| Crystal | Case | Theory | Remark | O-Sr distance at the transition state, a bond that the reaction breaks, longer of two [Å] | Lower bound on the imaginary frequency of the first-order saddle point [1/cm] |
|---|---|---|---|---|---|
| hydroxylated tetragonal SrTiO3(001), SrO-ended, with 3.3 OH that bridge two Sr and 3.3 lattice OH per nm² | etch step *Sr + *OH + HF(g) + H2O(g) → *Sr-F + H2O(g) + H2O(g) (HF turning OH into H2O, with H2O as the proton's relay, with its F going to Sr), 1.21 nm² cell | r2SCAN+rVV10 | the saddle covers only a later part of the step; the saddle may be that of another motion; the surface is metastable, as it has a lower form | 4.14 | 55 |